{"formula": "GeSb2Se2Te2(10-11) surface", "sg": "R-3m", "case": "3.5 Å film", "xc": "r2SCAN+rVV10", "work function Φ [eV]": 4.89}
{"formula": "beta-tin-type InSb", "sg": "I-4m2", "case": "(100) surface, 9.0 Å film", "xc": "r²SCAN", "work function Φ [eV]": 4.58, "observed": "InSb (zinc blende, F-43m): work function 4.77 eV"}
{"formula": "IrSi2", "sg": "Fm-3m", "case": "(111) surface, 6.6 Å film", "xc": "GGA-PBEsol", "work function Φ [eV]": 5.04}
{"formula": "FeRh2Ni", "sg": "P-6m2", "case": "(11-20) surface, 5.2 Å film", "xc": "GGA-PBEsol", "remark": "doubtful", "work function Φ [eV]": 4.67}